formula; space group; system; method; remark; result
hydroxylated α-cristobalite SiO2(101) (single silanols, 4.9 OH/nm²); -; "band of the Si-O stretch of O bonded to Hf and Si (mixed with the Hf-O stretch of O bonded to Hf and Si; one mode per cell) at the reacting site after the step O-HfCl3* + H2O → O-HfCl2(OH)* + HCl (earlier: HfCl4 binds at O-H and loses Cl as HCl), computational cell 1.6 nm² in area"; r2SCAN+rVV10; "not checked against measurements; the product may have lower forms"; infrared intensity (per cell, field normal to the surface) 170 km/mol
glassy InGaZnO4; -; "Ga atom (bonded to 4 O; 3.81 Å from the defect) at an O vacancy holding two H (charge 0; as two H on metals; the missing O was bonded to 1 Ga and 2 Zn; nearest metals Zn at 1.5 Å, Zn at 2.7 Å, Zn at 2.8 Å, Zn at 3.5 Å and Ga at 3.5 Å)"; LAK on r2SCAN geometries; "such values missed their lab check; a learned potential made the glass; the structure isn't a minimum in HSE06; includes a lasting rearrangement of the glass"; quadrupole coupling C_Q of ⁷¹Ga 14.3 MHz
interstitial In in amorphous Al3O3N; -; Fermi level at the middle of the band gap; DD-PBE0 on r2SCAN geometries; "not checked against measurements; a learned potential made the glass"; most stable charge state 3 e
wurtzite zinc(II) oxide; P6_3mc, hexagonal; complex of an Al substitutional on Zn and a Na substitutional on Zn, charge 0, atom: Na with 4 O at 2.16 to 2.23 Å, part of the defect; HSE06 ΔSCF on r2SCAN geometries; such values missed their lab check, which had only other elements; core-level Na 1s binding-energy shift (relative to Na on Zn's site at charge -1) 0.59 eV
clean Si(001)-2×1; -; band of the scissor of AsH2 bonded to Ge (one mode per cell) at the reacting site after the step AsH3(g) → AsH2* + H* (at neighbouring atoms of two dimers in one row (bare Ge and bare Ge)), 2.4 nm² cell; r2SCAN+rVV10; the product may have lower forms; "harmonic wavenumber 972 cm-1; harmonic wavenumber with D in place of H 692 cm-1"
Al(CH3)2 adsorbed on Al-terminated Al3Ta(110); -; -; rev-vdW-DF2; this method missed its lab check; formation energy (against Al(s), CH4(g) and H2(g)) 0.68 eV
slab model of the orthorhombic Pca21 HfO2 (101) surface (free-standing, 8 cation layers); -; polar axis [001], O → N on the + face and O → F on the − face, 1 each per 36 Å²; r2SCAN+rVV10; not checked against measurements; "surface energy (mean of both faces, relative to the crystal and free HF and NH3 and H2O at 0 K) 2.27 J/m2; energy relative to the bulk monoclinic (P21/c) phase and free HF and NH3 and H2O at 0 K 690.4 meV per cation; energy of the crystal that it was cut from relative to the bulk monoclinic (P21/c) phase 44.8 meV per cation; energy change from the bare film (per pair of charges put on the faces, taking up HF and NH3 and giving off H2O, negative if favorable) -0.436 eV; vacuum level at the polarization's positive face minus that at its negative face -0.73 eV; change in ionisation energy from the bare film (from the bulk band edge, mean of both faces) 0.45 eV"
amorphous ternary oxide containing indium and gallium in a mole ratio of 1 to 1; -; "O atom (bonded to 4 In; 2.93 Å from the defect) at an O vacancy (charge 0; the missing O was bonded to 3 In and 1 Ga; nearest metals Ga at 1.8 Å, In at 1.8 Å, In at 2.2 Å, In at 2.5 Å and Ga at 3.3 Å)"; LAK on r2SCAN geometries; "such values missed their lab check; a learned potential made the glass"; quadrupole coupling C_Q of ¹⁷O -2.84 MHz
gaseous SnMe3Et; -; name: ethyltrimethyltin; ωB97M-V without VV10//ωB97X-D3(BJ); not checked against measurements; mean static electronic polarizability 15.6 Å³
GaN, layered hexagonal, buckling suppressed by constraint, Dy dopant on 25% of cation sites; -; fully relaxed, single Ga36Dy12N48 SQS; r2SCAN+rVV10; -; "mean Bader charge of Ga 1.64 e; mean Bader charge of Dy 1.90 e; mean Bader charge of N -1.71 e"
3C-silicon carbide; F-43m, cubic; Ni substitutional on C, q = +2, Ni relaxed into a vacancy–Ni_i-like complex, phonon–electron scattering omitted, n_def = 1 × 10^20 cm^-3; HSE06 (partly with r2SCAN force constants) + T-matrix and Boltzmann transport; "the same calculation in r2SCAN missed its lab check on dopants that give free carriers; the defect's scattering is probably a little low; may not be converged in the phonon mesh; from a small supercell, whose images affect the defect strongly"; lattice thermal conductivity at 300 K (with only the defect's force-constant change) 211 W/(m K)
interstitial H near the Si3N4/Si(001) interface; -; bonded to 1 Si (charge +1) or 1 Si (charge -1), 2.1 Å into Si from interface 1; HSE06; "one site in one model; its depth differs with its charge; this method missed its lab check; includes rebonding"; "vertical level above valence band of Si (charge 0 to +1) 0.32 eV; relaxation energy after the vertical transition (charge 0 to +1) 0.33 eV; mass-weighted displacement ΔQ between the charge states (+1/0) 7.4 amu^½ Å"
gas-phase EI fragmentation RuOF4 + e⁻ → [RuOF3]⁺ + F + 2e⁻; -; -; CCSD(T)//ωB97X-D3(BJ); "not checked against measurements; some of this molecule's thresholds have a large triples correction"; thermochemical threshold energy at 0 K 13.93 eV
Hf2Si2O5N2 with an amorphous structure; -; reaction Hf-N + HF → Hf-F + H-N of one molecule with one Hf-N bond, one representative reaction site, 2 Å bond, target Hf linked to 5 O and 1 N, leaving-group N linked to 2 Si and 1 Hf at 100° and 139° to that bond; rev-vdW-DF2 on r2SCAN+rVV10 geometries; "the same calculation in r2SCAN+rVV10 missed its lab check on reaction energies; a learned potential made the glass; other bonds change too; the search is unsure in glasses with a metal; the molecule splits at another bond first; the attacked bond doesn't fully break"; reaction energy (from the free gas and the empty glass, negative if favourable) -0.37 eV
N dopant at the O site of amorphous In-Zn-O with cation ratio In:Zn = 1:5; -; O site originally coordinated by three Zn (1.96, 1.98, 2.00 Å) and one In (2.23 Å), E_F at the CBM, referenced to ½N2 and ½O2; DD-PBE0; "a learned potential made the glass; not checked against measurements, and a related check on crystals missed; one site in one model"; "formation energy (charge +1) 5.90 eV; formation energy (charge -1) 3.77 eV"
hydrogenated amorphous silicon carbonitride (SiCN:H) with 39% H (modelled as Si36N22C28H54); -; reaction Si-C + HBr → Si-Br + H-C of one molecule with one Si-C bond, at one 1.89 Å bond picked for a low transition state, with the attacked Si bonded to 1 H, 2 N and 1 C, and the leaving C to 1 H and 3 Si at angles of 99°, 112° and 124° to the bond, at the transition state; r2SCAN+rVV10; "the glass is a bond-switching model; the highest of 2 saddles"; "imaginary wavenumber with the rest of the glass held still 1005 cm-1; distance from the attacked Si to the leaving C 2.02 Å; distance from the attacked Si to the molecule's Br 3.36 Å; distance from the molecule's Br to the transferred H 1.76 Å; distance from the leaving C to the transferred H 1.49 Å"
gas-phase reaction SnF4 + NH3 → SnF3(NH2) + HF; -; -; ωB97M-V//PBE0-D3(BJ); not checked against measurements; "reaction enthalpy at 298 K 22.2 kJ/mol; Gibbs energy of reaction at 298 K and 1 bar 16 kJ/mol; Gibbs energy of reaction at 500 K and 1 bar 12 kJ/mol; Gibbs energy of reaction at 700 K and 1 bar 7 kJ/mol"
transition state of the gas-phase ligand exchange WCl6 + SiH3N(CH3)2 → W(N(CH3)2)Cl5 + SiH3Cl; -; on the singlet potential energy surface; ωB97X-D3(BJ); -; "W-Cl distance (breaking bond) 2.69 Å; W-Cl Mayer bond order (breaking bond) 0.47; Si-N distance (breaking bond) 2.28 Å; Si-N Mayer bond order (breaking bond) 0.34; W-N distance (forming bond) 2.16 Å; W-N Mayer bond order (forming bond) 0.73"
1T-hafnium disulphide; P-3m1, trigonal; P interstitial; r2SCAN+rVV10; -; distance from the P atom to its nearest neighbour, S (charge -1) 2.09 Å
bare (110) face of molybdenum; -; "reaction C7H5O* + H2 → benzaldehyde + H* at a full inhibitor layer of benzaldehyde (bound by benzaldehyde → C7H5O* + ½ H2; 2.0 per nm²), 1.54 nm² of surface per supercell"; r2SCAN+rVV10; this method missed its lab check on layers' densities and losses; "reaction energy (from the separated reactants to the adsorbed products) -1.15 eV; reaction energy (from the separated reactants to the separated products) 2.92 eV; desorption energy of the gaseous product 4.07 eV"
the gas-phase dissociative ionization e⁻ + SnCl3(OtBu) → SnCl2(OtBu) + Cl⁺ + 2 e⁻; -; -; PBE0-D3(BJ)//ωB97X-D3(BJ); not checked against measurements; thermochemical threshold energy at 0 K 16.50 eV
ordered Hf0.5Zr0.5O2; Pc, monoclinic; Y substitutional on Hf, polar orthorhombic phase, Hf and Zr in alternate (001) planes, charge -1, atom: O with 1 Zr at 2.06 Å, 1 Hf at 2.07 Å and 1 Y at 2.16 Å, 2.2 Å from the defect; HSE06 ΔSCF on r2SCAN geometries; such values missed their lab check; "core-level O 1s binding-energy shift (relative to the same site in the perfect crystal) -0.42 eV; core-level O 1s binding-energy shift (relative to the mean over O's sites in the perfect crystal) -0.66 eV"
bare (0001) face of ruthenium; -; "reaction Hf(NMe2)4 → C8H23HfN4* + H* (by C-H scission; Hf(NMe2)4 = tetrakis(dimethylamido)hafnium) at a full inhibitor layer of butanethiol (bound by BuSH → C4H9S* + ½ H2; 5.7 per nm²), less one molecule per cell,, 1.57 nm² supercell, gas pressure 10 Pa"; transition-state theory on rev-vdW-DF2//r2SCAN+rVV10; "not checked against measurements; an unconfirmed saddle; with estimated vibrations"; "Arrhenius activation energy of the reaction from the adsorbed state (250 °C) 2.24 eV; log10 of the rate constant of the reaction from the adsorbed state in s⁻¹ (250 °C) -13.0; log10 of the reaction probability per collision (250 °C) -27.4"
gas-phase reaction In(iBu)3 → InH(iBu)2 + Me2C=CH2; -; -; ωB97M-V//PBE0-D3(BJ); not checked against measurements; "reaction enthalpy at 298 K 83.2 kJ/mol; Gibbs energy of reaction at 298 K and 1 bar 34 kJ/mol; Gibbs energy of reaction at 500 K and 1 bar -3 kJ/mol; Gibbs energy of reaction at 700 K and 1 bar -41 kJ/mol"